Calculated properties

Task: estimate the PET-MAD-S 1.6 (machine-learned potential) result for Al₇Tl (#166).
Answer: elastic constant C11 107.6 GPa, elastic constant C12 59.17 GPa, elastic constant C13 44.93 GPa, elastic constant C33 107.3 GPa and elastic constant C44 -17.09 GPa

Task: estimate the PET-MAD-S 1.6 (machine-learned potential) result for Au₃In (#225).
Answer: elastic constant C11 91.35 GPa, elastic constant C12 111.2 GPa and elastic constant C44 29.23 GPa

Q: What does PET-MAD-S 1.6 (machine-learned potential) give for TiGe (#216) (remark: doubtful: the cell is unstable against strain in DFT)?
A: The elastic constant C11 is 51.06 GPa, the elastic constant C12 is 69.33 GPa and the elastic constant C44 is -14.77 GPa.

Q: What does EAM (force field) give for TiCu₂Co (#99) (remark: doubtful: it relaxed to a cell whose proportions differ from the given one's by over 8%)?
A: The elastic constant C11 is 111.1 GPa, the elastic constant C12 is 118.8 GPa, the elastic constant C13 is 102.7 GPa, the elastic constant C33 is 125.3 GPa and the elastic constant C44 is 81.17 GPa.

Task: estimate the PET-OMat-S (machine-learned potential) result for Al₂NbTi (#166).
Answer: elastic constant C11 157.5 GPa, elastic constant C12 101.3 GPa, elastic constant C13 63.09 GPa, elastic constant C33 237.8 GPa and elastic constant C44 24.36 GPa

Task: estimate the PET-OMat-S (machine-learned potential) result for Zr2Fe4SnC (P4/mmm).
Answer: elastic constant C11 234.7 GPa, elastic constant C12 156.9 GPa, elastic constant C13 150.4 GPa, elastic constant C33 241.8 GPa and elastic constant C44 -183.5 GPa

Task: estimate the SevenNet-l3i5 (machine-learned potential) result for Pt2Cu2Al (I4/mmm) (remark: doubtful: it relaxed to a cell whose proportions differ from the given one's by over 8%).
Answer: elastic constant C11 186.3 GPa, elastic constant C12 199.5 GPa, elastic constant C13 182.8 GPa, elastic constant C33 218.7 GPa and elastic constant C44 67.47 GPa

Q: What does MACE-MPA-0 (machine-learned potential) give for AlNi₂Mo (#225)?
A: The elastic constant C11 is 183.7 GPa, the elastic constant C12 is 194.3 GPa and the elastic constant C44 is 77.74 GPa.